B5 Ir3 Mo2 in Imm2, neutral Ir vacancy (VIr) (4-fold site), 50 atoms per supercell, pure elements as reference by MS1 (remark: doubtful: it includes the strain energy of another functional's geometry) → formation energy 3.54 eV